DFT results

Formula; Space group; System; Method; Remark; Result
Li2AuCl3; P-3m1; -; r²SCAN+SOC; doubtful: it includes the strain energy of another functional's geometry; E_f -1.29 eV per atom
ordered InSe0.5S0.5; -; two-dimensional crystal, uniaxial ε = +1.2% along the shortest lattice translation; HSE06@PBE; doubtful; ionization energy 6.61 eV
PbSiGe2; P-4m2; ordered variant in P222; PBEsol; -; mean atomic volume 25.9 Å³ per atom
SnPb4Se5; I4/mmm; +2% (001) biaxial strain, out-of-plane dimension fixed; HSE06; -; calculated bandgap 0.62 eV
Ti2LaKO6; Amm2; -; PBEsol; -; "length of lattice vector a 7.804 Å; b lattice parameter 5.497 Å; c 5.497 Å; crystal density 5.208 g/cm³; mean distance to the closest neighbouring atom 2.086 Å"
YAu2Cd; Fm-3m; -; AM05; -; lowest optical phonon frequency at Γ (imaginary shown as negative) 80.72 cm^-1
Cd2MgS2Se; P3m1; -; MACE-MPA-0 (machine-learned potential); -; mean atomic volume 26.6 Å³ per atom
HfCs4GeCl12; R-3m; -; PET-OMat-S (machine-learned potential); -; "elastic constant C44 4.11 GPa; Poisson's ratio from the Hill-averaged bulk and shear moduli 0.288; isotropic aggregate VP 2.106 km/s; transverse wave speed cT in a polycrystalline solid 1.149 km/s; Debye temperature from elastic constants 118.1 K"